[ωB97M-V/SMD//B3LYP-D4 with no outer waters] the aqueous conversion of [Mn(C2H8N2)(OH)(H2O)2]⁺ (distorted trigonal bipyramidal, sextet, ligand bound by 2 amine N) to [Mn(C2H8N2)(OH)(H2O)]⁺ (tetrahedral, sextet, ligand bound by 2 amine N), balanced by liquid water; ligand, in any protonation state: ethylenediamine (remark: not checked against measurements): standard Gibbs energy change (ΔG°, 25 °C) = 9.7 kJ mol⁻¹
[r2SCAN-D4/SMD//B3LYP-D4 with no outer waters] aqueous conversion of [In(C3H7NO2)(OH)(H2O)4]²⁺ (octahedral, singlet, ligand bound by 1 carboxyl O, protonated at amine N) to [In(C3H6NO2)(H2O)4]²⁺ (octahedral, singlet, ligand bound by 1 amine N and 1 carboxyl O), balanced by liquid water; ligand, in any protonation state: L-alaninate (remark: not checked against measurements): standard Gibbs energy change (ΔG°, 25 °C) = 4.3 kJ mol⁻¹
[ωB97M-V/SMD//B3LYP-D4 with no outer waters] the aqueous conversion of [Ca(SO4)(OH)(H2O)5]⁻ (distorted pentagonal bipyramidal, singlet, ligand bound by 1 sulfuryl O) to [Ca(SO4)(OH)(H2O)6]⁻ (dodecahedral, singlet, ligand bound by 1 sulfuryl O), balanced by liquid water; ligand, in any protonation state: sulfate (remark: not checked against measurements): standard Gibbs energy change (ΔG°, 25 °C) = 7.0 kJ mol⁻¹
[r2SCAN-D4/SMD//B3LYP-D4 with no outer waters] the aqueous conversion of [Zn(C6H5N3)2(H2O)4]²⁺ (octahedral, singlet, ligand bound by 2 ring N, protonated at ring N ×2) to [Zn(C6H5N3)2(H2O)3]²⁺ (trigonal bipyramidal, singlet, ligand bound by 2 ring N, protonated at ring N ×2), balanced by liquid water; ligand, in any protonation state: benzotriazole (remark: not checked against measurements): standard Gibbs energy change (ΔG°, 25 °C) = 10.6 kJ mol⁻¹
[ωB97M-V/SMD//B3LYP-D4 with no outer waters] aqueous conversion of [Cu(C10H13N2O8)]⁻ (distorted octahedral, doublet, ligand bound by 2 amine N and 4 carboxyl O, protonated at carboxyl O) to [Cu(C10H13N2O8)(H2O)]⁻ (square pyramidal, doublet, ligand bound by 2 amine N and 2 carboxyl O, protonated at carboxyl O), balanced by liquid water; ligand, in any protonation state: ethylenediaminetetraacetate (remark: not checked against measurements): standard Gibbs energy change (ΔG°, 25 °C) = 15.2 kJ mol⁻¹
[LC-ωPBE-D3(BJ)/SMD//B3LYP-D4 with no outer waters] the aqueous conversion of [Hf(C2H3O2)2(H2O)4]²⁺ (dodecahedral, singlet, ligand bound by 4 carboxyl O) to [Hf(C2H3O2)(C2H4O2)(OH)(H2O)5]²⁺ (square antiprismatic, singlet, ligand bound by 2 carboxyl O, protonated at carboxyl O), balanced by liquid water; ligand, in any protonation state: acetate (remark: not checked against measurements): standard Gibbs energy change (ΔG°, 25 °C) = 31.0 kJ mol⁻¹
[ωB97M-V/SMD//B3LYP-D4 with no outer waters] aqueous conversion of [Ge(C2H4O2)(OH)(H2O)]⁺ (distorted trigonal pyramidal, singlet, ligand bound by 1 carboxyl O, protonated at carboxyl O) to [Ge(C2H3O2)(H2O)2]⁺ (trigonal pyramidal, singlet, ligand bound by 1 carboxyl O), balanced by liquid water; ligand, in any protonation state: acetate (remark: not checked against measurements): standard Gibbs energy change (ΔG°, 25 °C) = 10.6 kJ mol⁻¹
[LC-ωPBE-D3(BJ)/SMD//B3LYP-D4 with no outer waters] aqueous conversion of [TeO(C2O4)(OH)4]²⁻ (octahedral, singlet, ligand bound by 1 carboxyl O) to [TeO2(C2O4)(OH)2]²⁻ (octahedral, singlet, ligand bound by 2 carboxyl O), balanced by liquid water; ligand, in any protonation state: oxalate (remark: not checked against measurements): standard Gibbs energy change (ΔG°, 25 °C) = 2.1 kJ mol⁻¹
[PBE0-D3(BJ)/SMD//B3LYP-D4 with no outer waters] the aqueous conversion of [Ga(C10H13N2O8)(H2O)] (octahedral, singlet, ligand bound by 2 amine N and 3 carboxyl O, protonated at carboxyl O) to [Ga(C10H13N2O8)] (octahedral, singlet, ligand bound by 2 amine N and 4 carboxyl O, protonated at carboxyl O), balanced by liquid water; ligand, in any protonation state: ethylenediaminetetraacetate (remark: not checked against measurements): standard Gibbs energy change (ΔG°, 25 °C) = 0.2 kJ mol⁻¹
[ωB97M-V/SMD//B3LYP-D4 with no outer waters] aqueous conversion of [Ti(SO4)2(H2O)4] (pentagonal bipyramidal, singlet, ligand bound by 3 sulfuryl O) to [Ti(HSO4)(SO4)(OH)(H2O)3] (octahedral, singlet, ligand bound by 2 sulfuryl O, protonated at sulfuryl O), balanced by liquid water; ligand, in any protonation state: sulfate (remark: not checked against measurements): standard Gibbs energy change (ΔG°, 25 °C) = -16.0 kJ mol⁻¹
[ωB97M-V/SMD//B3LYP-D4 with 12 explicit outer waters and a learned potential's vibrations] aqueous conversion of [Ce(C2H6O7P2)(H2O)6]⁺ (capped square antiprismatic, doublet, ligand bound by 1 alcohol OH and 2 phosphoryl O, protonated at coordinated alcohol O and phosphoryl O ×2) to [Ce(C2H6O7P2)(H2O)6]⁺ (square antiprismatic, doublet, ligand bound by 2 phosphoryl O, protonated at alcohol O and phosphoryl O ×2), ligand, in any protonation state: 1-hydroxyethane-1,1-diphosphonate (remark: not checked against measurements; unsure by about 10 kJ/mol): standard Gibbs energy change (ΔG°, 25 °C) = 17.0 kJ mol⁻¹
[LC-ωPBE-D3(BJ)/SMD//B3LYP-D4 with no outer waters] aqueous conversion of [Te(C4H3O6)(OH)4]⁻ (octahedral, singlet, ligand bound by 2 alcohol O, protonated at carboxyl O) to [Te(C4H3O6)(OH)4]⁻ (octahedral, singlet, ligand bound by 1 alcohol O and 1 carboxyl O, protonated at alcohol O), ligand, in any protonation state: L-tartrate (remark: not checked against measurements): standard Gibbs energy change (ΔG°, 25 °C) = -0.5 kJ mol⁻¹
[ωB97M-V/SMD//B3LYP-D4 with no outer waters] aqueous conversion of [Cd(CH2N5)2(H2O)4] (distorted octahedral, singlet, ligand bound by 2 ring N) to [Cd(CH2N5)2(H2O)2] (tetrahedral, singlet, ligand bound by 2 ring N), balanced by liquid water; ligand, in any protonation state: 5-aminotetrazolate (remark: not checked against measurements): standard Gibbs energy change (ΔG°, 25 °C) = 9.2 kJ mol⁻¹
[PBE0-D3(BJ)/SMD//B3LYP-D4 with no outer waters] the aqueous conversion of [Pt(C3H2O4)(OH)2(H2O)2] (octahedral, singlet, ligand bound by 2 carboxyl O) to [Pt(C3H3O4)(OH)3(H2O)2] (octahedral, singlet, ligand bound by 1 carboxyl O, protonated at carboxyl O), balanced by liquid water; ligand, in any protonation state: malonate (remark: not checked against measurements): standard Gibbs energy change (ΔG°, 25 °C) = 17.1 kJ mol⁻¹
[r2SCAN-D4/SMD//B3LYP-D4 with no outer waters] aqueous conversion of [Ru(C2H7NO)2(H2O)2]²⁺ (octahedral, singlet, ligand bound by 2 alcohol OH and 2 amine N, protonated at coordinated alcohol O ×2) to [Ru(C2H7NO)2(H2O)3]²⁺ (octahedral, singlet, ligand bound by 1 alcohol OH and 2 amine N, protonated at alcohol O and coordinated alcohol O), balanced by liquid water; ligand, in any protonation state: ethanolamine (remark: not checked against measurements): standard Gibbs energy change (ΔG°, 25 °C) = 17.3 kJ mol⁻¹
[ωB97M-V/SMD//B3LYP-D4 with no outer waters] aqueous conversion of [Ce(NO3)(H2O)8]³⁺ (tricapped trigonal prismatic, singlet, ligand bound by 1 O) to [Ce(NO3)(H2O)6]³⁺ (dodecahedral, singlet, ligand bound by 2 O), balanced by liquid water; ligand, in any protonation state: nitrate (remark: not checked against measurements): standard Gibbs energy change (ΔG°, 25 °C) = -5.1 kJ mol⁻¹